compound  space group  functional  formation energy [eV per atom]
Zr-Sn compound Zr$_3$Sn  Pm-3m  GGA-PBEsol  -0.4